Ga2Si2O7 (space group P21/c), Al substituting for Ga, 1 in 8
functional: PBEsol
ΔE_sub: -2.85 eV

yttrium scandate (space group #148), (10-11) face, 18.2 Å thick film
functional: HSE03+SOC
calculated electronic band gap: 4.11 eV
observed: YScO3 (phase not stated): band gap 5.8 eV (film, co-sputtered on Ge)

vanadyl difluoride (space group #44), nanosheet, 1L
functional: r2SCAN+D3(BJ)
maximum site-projected spin moment: 1.078 Bohr magnetons

Ga2Al4P3Sb3 (space group #6), neutral P(i) center, 48-atom supercell, referenced to the pure elements
functional: PET-MAD-S 1.6 (machine-learned potential)
defect formation enthalpy ΔHf: 2.21 eV

TeAsI (space group C2/m), neutral As vacancy, 36-atom cell, from the pure elements
functional: r2SCAN+D3(BJ)-ATM
remark: doubtful: it includes the strain energy of another functional's geometry
defect formation enthalpy ΔHf: 1.45 eV

TeSO4 (space group #46), (100) face, 9.9 Å thick film
functional: r2SCAN
calculated smallest valence-to-conduction band gap at the same k-point: 2.289 eV

RbAlS2 (space group #5), neutral V(S) center (4-fold site), 32-atom simulation cell
functional: HSE06
calculated widest DOS gap near the Fermi level EF: 3.116 eV
calculated occupied-unoccupied gap: 3.116 eV

Hf8C2N3 (space group #12), (100) face, 10.5 Å thick film
functional: r2SCAN
electronic density of states near the Fermi level (within about 0.2 eV): 0.538 states/eV per atom